Calculated properties

- gas-phase dissociative electron attachment e⁻ + YH(vinyl)2 → Y(vinyl)2 + H⁻: CCSD(T)//ωB97X-D3(BJ) (remark: not checked against measurements) thermochemical threshold energy at 0 K 2.39 eV
- the gas-phase ion-pair formation e⁻ + Zr(SiH3)(OMe)3 → Zr(SiH3)(OMe)2⁺ + OCH3⁻ + e⁻: PBE0-D3(BJ)//ωB97X-D3(BJ) (remark: not checked against measurements) thermochemical threshold energy at 0 K 9.66 eV
- the gas-phase dissociative ionization e⁻ + MgI(NH2) → Mg(NH2)⁺ + I + 2 e⁻: r2SCAN-D4//ωB97X-D3(BJ) (remark: not checked against measurements) thermochemical threshold energy at 0 K 10.65 eV
- electron-impact ion-pair formation from gas-phase Re(NH2) giving Re⁺ + NH2⁻: B2GP-PLYP-D3(BJ)//ωB97X-D3(BJ) (remark: not checked against measurements) thermochemical threshold energy at 0 K 9.85 eV
- gas-phase ion-pair formation e⁻ + Zr(OiPr)4 → Zr(OiPr)3⁺ + OiPr⁻ + e⁻: r2SCAN-D4//ωB97X-D3(BJ) (remark: not checked against measurements) thermochemical threshold energy at 0 K 8.63 eV
- gas-phase dissociative ionization e⁻ + ZnMe2(SMe2) → ZnMe(SMe2) + CH3⁺ + 2 e⁻: PBE0-D3(BJ)//ωB97X-D3(BJ) (remark: not checked against measurements) thermochemical threshold energy at 0 K 13.04 eV
- gas-phase ion-pair formation e⁻ + acnac → CH3C(O)CHC(CH3)NCH2⁺ + H⁻ + e⁻, parent molecule: the neutral radical of the 4-methylamino-3-penten-2-onato ligand: ωB97M-V//ωB97X-D3(BJ) (remark: not checked against measurements) thermochemical threshold energy at 0 K 9.20 eV
- gas-phase DEA reaction HfO(OH)2 + e⁻ → Hf(OH)2⁻ + O: ωB97M-V//ωB97X-D3(BJ) (remark: not checked against measurements) thermochemical threshold energy at 0 K 6.68 eV
- gas-phase dissociative electron attachment e⁻ + BaMe2 → BaMe⁻ + CH3: r2SCAN-D4//ωB97X-D3(BJ) (remark: not checked against measurements) thermochemical threshold energy at 0 K 1.26 eV
- gas-phase dissociative ionization e⁻ + Ir(MeCp)(C2H4) → Ir(C2H4)⁺ + MeCp + 2 e⁻: r2SCAN-D4//ωB97X-D3(BJ) (remark: not checked against measurements) thermochemical threshold energy at 0 K 11.41 eV
- gas-phase EI fragmentation pathway SiCl(OH)3 + e⁻ → Si(OH)3 + Cl⁺ + 2e⁻: B2GP-PLYP-D3(BJ)//ωB97X-D3(BJ) (remark: not checked against measurements) thermochemical threshold energy at 0 K 17.89 eV
- I⁻ production by DEA to gas-phase MoCl4I with MoCl4 as the neutral fragment: r2SCAN-D4//ωB97X-D3(BJ) (remark: not checked against measurements) thermochemical threshold energy at 0 K -2.16 eV
- H⁻ production by DEA to gas-phase InHFCl with InFCl as the neutral fragment: r2SCAN-D4//ωB97X-D3(BJ) (remark: not checked against measurements) thermochemical threshold energy at 0 K 2.08 eV
- the gas-phase dissociative electron attachment e⁻ + MoClBr → MoBr⁻ + Cl: ωB97M-V//ωB97X-D3(BJ) (remark: not checked against measurements) thermochemical threshold energy at 0 K 2.66 eV
- gas-phase DEA reaction GaCl2(NSi2H6) + e⁻ → GaCl(NSi2H6)⁻ + Cl: r2SCAN-D4//ωB97X-D3(BJ) (remark: not checked against measurements) thermochemical threshold energy at 0 K 1.38 eV
- the gas-phase ion-pair formation e⁻ + Ge(dmamp) → Ge⁻ + dmamp⁺ (rearranged) + e⁻, dmamp: 1-dimethylamino-2-methyl-2-propoxo: PBE0-D3(BJ)//ωB97X-D3(BJ) (remark: not checked against measurements) thermochemical threshold energy at 0 K 7.69 eV
- gas-phase dissociative ionization e⁻ + Mo(PhEt)(CO)3 → Mo(CO)3⁺ + PhEt + 2 e⁻, PhEt: ethylbenzene: ωB97M-V//ωB97X-D3(BJ) (remark: not checked against measurements) thermochemical threshold energy at 0 K 10.51 eV
- the gas-phase dissociative ionization e⁻ + C2F5CH2OH → CF3CF2CH2⁺ (rearranged) + OH + 2 e⁻, parent molecule: 2,2,3,3,3-pentafluoro-1-propanol: r2SCAN-D4//ωB97X-D3(BJ) thermochemical threshold energy at 0 K 11.85 eV
- gas-phase ion-pair formation e⁻ + In(C5Me5) → In⁺ + C5Me5⁻ + e⁻: B2GP-PLYP-D3(BJ)//ωB97X-D3(BJ) (remark: not checked against measurements) thermochemical threshold energy at 0 K 7.50 eV
- gas-phase dissociative ionization e⁻ + AlMe2(CH2Ph) → AlMe(CH2Ph) + CH3⁺ + 2 e⁻: PBE0-D3(BJ)//ωB97X-D3(BJ) (remark: not checked against measurements) thermochemical threshold energy at 0 K 13.38 eV
- gas-phase DEA reaction SiFClBr2 + e⁻ → SiFBr2⁻ + Cl: PBE0-D3(BJ)//ωB97X-D3(BJ) (remark: not checked against measurements) thermochemical threshold energy at 0 K 1.71 eV
- ZrF⁻ formation through loss of neutral OH in DEA to gaseous ZrF(OH): PBE0-D3(BJ)//ωB97X-D3(BJ) (remark: not checked against measurements; a ground state's spin is unsure) thermochemical threshold energy at 0 K 4.62 eV
- gas-phase dissociative ionization e⁻ + In(dmp) → In⁺ + dmp + 2 e⁻, dmp: 3-dimethylaminopropyl: PBE0-D3(BJ)//ωB97X-D3(BJ) (remark: not checked against measurements) thermochemical threshold energy at 0 K 8.20 eV
- gas-phase dissociative electron attachment e⁻ + Ru(acac)3 → Ru(acac)2⁻ + acac, acac: acetylacetonato: ωB97M-V//ωB97X-D3(BJ) (remark: not checked against measurements) thermochemical threshold energy at 0 K 2.22 eV